Simulation summary

cubic K<sub>2</sub>NaCrCl<sub>6</sub> (Fm-3m) was studied in r2SCAN+U+rVV10 shifted to the HSE06 gap, where its long-wavelength refractive index equals 1.73, its optical dielectric constant equals 2.98, its n(589 nm) equals 1.76, its Abbe number V<sub>d</sub> equals 28, its direct absorption onset at α = 1 μm⁻¹ equals 4.27 eV and its computed optical absorption onset relative to E<sub>g</sub> equals 0.38 eV. hexagonal YScZn (P6<sub>3</sub>/mmc) was studied in r2SCAN meta-GGA, where its minimum yttrium–zinc bond distance d<sub>min</sub> equals 2.87 Å and its nearest-neighbour Sc–Sc distance equals 3.21 Å. Within r2SCAN+rVV10, C17H11Cl2CuN3 (P-1) is found to have a valence-band separation E<sub>v1</sub> − E<sub>v2</sub> within the VBM spin channel of 0.25 eV. Within r2SCAN meta-GGA, orthorhombic Ag<sub>2</sub>AuSbS<sub>4</sub> (Pmn2<sub>1</sub>) is found to have an average Bader charge of Ag of 0.46 e, an average Bader charge of Au of 0.18 e, an average Bader charge of Sb of 1.56 e and an average Bader charge of S of -0.67 e.